According to r²SCAN, the recoil ejection of P from the surface of pristine GaP(110) (momentum imparted along the outward normal to P lying 0.01 Å below the uppermost atom and held to the surface by 3 P-Ga bonds, 1.25 nm² surface cell at 0 K) has a mean length of its P-Ga bonds to the surface (before the kick) of 2.33 Å, a Bader charge of the kicked P (before the kick) of -0.76 e and a mean Bader charge of the Ga bonded to it (before the kick) of 0.81 e.